First-principles data

SbICl₄ in P1, No. 1 by r2SCAN+rVV10 → hole effective mass along [100] 0.16 m0, hole mass 6° off the ab-plane normal 25 m0
C₁₂H₁₃CsO₉ in P1̄, No. 2 by r2SCAN+rVV10 → volume per atom 9.4 Å3/atom
ordered AgAlTe₁.₅Se₀.₅ in C2, No. 5 by r2SCAN+rVV10 → elastic tensor component C11 73.6 GPa, elastic tensor component C12 44.7 GPa, elastic tensor component C13 36.8 GPa, elastic tensor component C22 68.8 GPa, elastic tensor component C23 45.0 GPa, elastic tensor component C33 73.4 GPa
Pb₆Bi₂Po₂S₇ in R3̄m, No. 166 by r2SCAN+rVV10 → mean Bader charge on lead atoms 1.06 e, mean Bader charge on bismuth atoms 0.83 e, mean Bader charge on polonium atoms -0.33 e, mean Bader charge on sulfur atoms -1.05 e
Pd₄Ge in Cmmm, No. 65 by DFT (r2SCAN) → shear modulus 50.7 GPa, modulus of elasticity 138 GPa, Poisson ratio (ν) 0.36, crystal density 10.5 g/cm³, bulk modulus −V(∂P/∂V) 163 GPa, universal anisotropy factor AU 0.33
SrGaSn in P3m1, No. 156 by DFT (r2SCAN) → resistivity–mean free path product along the worst axis 25.6 ×10⁻¹⁶ Ω m²
HfCoNiSn in F-43m by DFT (r2SCAN) → Sn 5s orbital occupancy per atom 1.3, band center ε_5s − EF of occupied Sn states -9.22 eV, Sn 5p orbital occupancy per atom 3.1, band center ε_5p − EF of occupied Sn states -4.41 eV
ordered CaPt₂Ga₀.₅Al₁.₅ in P4̄m2, No. 115 by DFT (r2SCAN) → mean Bader charge on calcium atoms 1.46 e, mean Bader charge on platinum atoms -2.27 e, mean Bader charge on gallium atoms 0.46 e, mean Bader charge on aluminum atoms 1.90 e
Li2O2 in P42/mnm by DFT (r2SCAN) → m* of holes parallel to the (001) plane 2.7 m0, c-axis hole effective mass 3.4 m0
KBiCuBr₆ in C2, No. 5 by r2SCAN+rVV10 → volume per atom 33.3 Å3/atom
Au8AlSn2 in C2/m by DFT (r2SCAN) → CIELAB lightness L* 90, redness (a*) -2, colour coordinate b* 4, C* 5
Rb2SeBr4Cl2 in I4/mmm by r2SCAN+rVV10 → volume per atom 30.4 Å3/atom